First-principles data

1. vacant O site near the interface of orthorhombic-phase Hf0.5Zr0.5O2(100) on amorphous Al2O3, 0.0 Å into the a-Al2O3 from interface 1: HISS (remark: one site in one model; the same calculation in HSE06 missed its lab check) ε(+1/0) − E_VBM (orthorhombic Hf0.5Zr0.5O2) 5.24 eV
2. an O vacancy with added S near the interface of orthorhombic Hf0.5Zr0.5O2(100) on amorphous SiO2, 0.7 Å into the orthorhombic Hf0.5Zr0.5O2 from interface 1: HISS (remark: one site in one model; a metastable level in HSE06; the defect moves or rebonds away from this site; includes a wider rearrangement of the stack; the same calculation in HSE06 missed its lab check) ε(+6/+5) − E_VBM (orthorhombic Hf0.5Zr0.5O2) 3.55 eV, ε(+5/+4) − E_VBM (orthorhombic Hf0.5Zr0.5O2) 2.14 eV